r2SCAN+rVV10 gives Ti2ZrTe6 (P-31m) a volume of 28.5 Å³/atom. HSE12 predicts that SrPbSe2 (R-3m) has a calculated band gap of 2.35 eV.